Simulation summary

[HSE06 hybrid DFT] Li2Fe3SbO8 in P6_3mc: calculated E_gap = 3.00 eV
[r2SCAN meta-GGA] TmPtIn in P-62m: modulus of elasticity in shear = 37.8 GPa, Young's modulus E = 102 GPa, negative ratio of transverse to axial strain = 0.35, mass per unit volume = 12.7 g/cm^3, K = 115 GPa, universal anisotropic index = 0.63
[r2SCAN meta-GGA] Li2AgTiF8 in Cmmm: ΔE_f = -2.92 eV/atom
[r2SCAN+rVV10] Ag2InAsTe4 in I-4: energy above the ground-state hull = 110 meV atom⁻¹, energy of cohesion = 2.83 eV/atom, mass per unit volume = 5.70 g/cm^3, ΔE_f with SOC = -0.065 eV/atom
[r2SCAN meta-GGA] RbNaTl4 in P6/mmm: ΔE_f = -0.14 eV/atom
[r2SCAN meta-GGA] CaCu8Zn3 in P3m1: average QTAIM charge of Ca = 1.32 e, average QTAIM charge of Cu = -0.25 e, average QTAIM charge of Zn = 0.21 e
[r2SCAN+rVV10] Y2AgBi4 in P-4m2: calculated band-gap energy (incl. SOC) = 0.00 eV
[r2SCAN meta-GGA] Sr5Pd2Au in I4/mcm: K_0 = 32 GPa
[r2SCAN+U] Bi6VO8(PO4)2 in C2: K_0 = 62 GPa
[r2SCAN meta-GGA] Li3Tl2RhO6 in C2/m: average QTAIM charge of Li = 0.91 e, average QTAIM charge of Tl = 1.42 e, average QTAIM charge of Rh = 1.38 e, average QTAIM charge of O = -1.16 e
[r2SCAN meta-GGA] HfCo4Si2 in P4_2/mnm: ω_p = 3.30 eV, Fermi-surface rms average of v_F = 2.70 ×10⁵ m/s, product of electrical resistivity ρ and carrier mean free path λ = 14.6 ×10⁻¹⁶ Ω m², min. plasma freq. = 3.23 eV, maximum Drude plasma frequency = 3.44 eV, product of bulk resistivity and mean free path (ρ_0λ) along the optimal axis = 14.4 ×10⁻¹⁶ Ω m²
[r2SCAN meta-GGA] NdMn6Sn6 in Immm: density of electronic states at ε_F = 0.60 per eV per atom
[r2SCAN+rVV10] Cs2KNaTe2 in Ibam: electron effective mass along b = 0.26 m_0, electron mass parallel to the a-axis = 0.27 m_0, electron effective mass m_e* along the c direction = 0.28 m_0
[r2SCAN with spin–orbit coupling] BaB2Te2S6 in P-1: VB spin splitting = 0.00 meV, coefficient α of the SOC-induced valence-band spin splitting = 0.00 eV Å, conduction-electron spin splitting = 0.00 meV, conduction-band spin-splitting coefficient α = 0.00 eV Å
[HSE06 hybrid DFT] ZrI2 in P-1: magnitude of the largest Zr magnetic moment within atomic spheres = 0.34 μ_B
[HSE06 hybrid DFT] YCu2O4 in I4_1/a: calculated minimum vertical gap between the valence and conduction bands = 1.90 eV